amorphous InGaZnO4 (cooled at 270 K/ps), Zn atom (bonded to 4 O; 2.81 Å from the defect) at an O vacancy holding one H (charge -1; as H on metal; the missing O was bonded to 2 In and 2 Zn; nearest metals Zn at 1.9 Å, In at 2.0 Å, In at 2.5 Å, Zn at 2.8 Å and In at 3.5 Å) | LAK on r2SCAN geometries (remark: such values missed their lab check; a learned potential made the glass; metals trap two of the electrons, and in HSE06 such forms are almost never as stable as charge +1; includes a lasting rearrangement of the glass) | ⁶⁷Zn quadrupolar coupling constant C_Q: -9.9 MHz
amorphous In-Zn oxide (In:Zn = 1:5), Zn atom (bonded to 4 O at 1.92 to 2.04 Å), defect-free, quenched sample 1 | LAK on r2SCAN geometries (remark: such values missed their lab check; a learned potential made the glass) | ⁶⁷Zn quadrupolar coupling constant C_Q: -21.3 MHz
amorphous oxide of In and Zn in the atomic ratio 1:3, Zn atom (with a share of the trapped electrons; neighbours O at 1.94, 2.06 and 2.33 Å; nearest metal Zn at 2.44 Å; 2.71 Å from the defect) at interstitial H (charge -1; as a hydroxyl; nearest metals Zn at 2.2 Å, Zn at 2.4 Å, Zn at 2.4 Å, In at 2.6 Å and Zn at 2.7 Å) | HSE06 on r2SCAN geometries (remark: such values missed their lab check; a learned potential made the glass; it may ionize in a larger cell; metals trap two of the electrons, and in HSE06 such forms are almost never as stable as charge +1; includes a lasting rearrangement of the glass) | ⁶⁷Zn quadrupolar coupling constant C_Q: -26.0 MHz | EFG asymmetry parameter η: 0.79